First-principles data

Calculations on randomly distributed S_N substitutional defects in ditantalum nitride (P-3m1) (concentration 36% on the nitrogen sublattice, 12.1 per 100 sites overall) with PBEsol yield a minimum S–S nearest-neighbor distance of 2.81 Å, a d_min(S–N) of 3.07 Å, a d_min(S–Ta) of 2.32 Å, a minimum N–N nearest-neighbor distance of 3.05 Å, a d_min(N–Ta) of 2.13 Å and a minimum Ta–Ta nearest-neighbor distance of 2.60 Å.